Computed values

* ZnGeO3 ilmenite, scandium substituting for zinc, site fraction 1/8: DFT-r2SCAN lattice constant a 5.015 Å, lattice constant c 14.01 Å, mean distance from the doped site to its 3 nearest neighbours 2.055 Å, change in volume per atom 2.622 %
* ZnAg2GeTe4 in #121: DFT-r2SCAN lattice constant a 6.151 Å, lattice constant c 12.95 Å
* CdIn2O4 in I41/amd, Y substituting for Cd, 1 in 4: DFT-r2SCAN lattice constant a 6.538 Å, lattice constant c 9.260 Å, mean distance from the doped site to its 4 nearest neighbours 2.171 Å, change in volume per atom 1.644 %
* Mn2Pd3Au6 in C2/m: DFT-PBEsol lattice constant a 8.944 Å, lattice constant b 3.949 Å, lattice constant c 10.16 Å, density 15.46 g/cm³, mean distance to the nearest neighbour 2.778 Å, β of the conventional cell 105.5 °
* InNiNb4C2 in #187: DFT-r2SCAN lattice constant a 3.142 Å, lattice constant c 13.62 Å
* Zn4Sc2YMg in #166: DFT-r2SCAN lattice constant a 4.722 Å, lattice constant c 23.93 Å, density 5.008 g/cm³, mean distance to the nearest neighbour 2.861 Å, shortest distance between two atoms 2.844 Å
* Sb2Se2Te in R3m, Mg substituting for Sb (next to 3 Se and 3 Te), 1 in 14: rVV10 lattice constant a 4.190 Å, lattice constant c 29.38 Å, mean distance from the doped site to its 6 nearest neighbours 2.914 Å, change in volume per atom -0.938 %
* Au2Ta3 in #139: DFT-r2SCAN lattice constant a 3.380 Å, lattice constant c 15.37 Å, density 17.73 g/cm³, mean distance to the nearest neighbour 2.828 Å, shortest distance between two atoms 2.821 Å
* IrGa2 in P-62m: DFT-r2SCAN lattice constant a 7.091 Å, lattice constant c 3.066 Å
* In6PAs2Sb3 in #8: DFT-r2SCAN lattice constant a 23.10 Å, lattice constant b 4.466 Å, lattice constant c 7.723 Å
* Ru3PdAl4 in Pmmm: DFT-r2SCAN lattice constant a 3.034 Å, lattice constant b 4.194 Å, lattice constant c 8.429 Å
* CaSr4Te5 in #139: DFT-r2SCAN lattice constant a 4.703 Å, lattice constant c 33.19 Å